Calculated properties

Task: estimate the r²SCAN result for an O atom (bonded to 2 In and 1 Ga; 2.93 Å from the defect) at an O vacancy (charge +2; the missing O was bonded to 1 In and 3 Zn; nearest metals Zn at 2.1 Å, In at 2.2 Å, Zn at 2.7 Å, Zn at 2.8 Å and Ga at 3.3 Å) in amorphous InGaZnO4 of low density (5.53 g/cm³) (remark: not checked against measurements; a learned potential made the glass; without the cell's charged background, about 0.2 eV higher per unit of positive charge; with the core hole its sign may differ).
Answer: initial-state O 1s binding-energy shift (relative to its element's mean in the defect-free film) 0.43 eV and initial-state O 1s binding-energy shift (relative to the same atom without the defect) 0.14 eV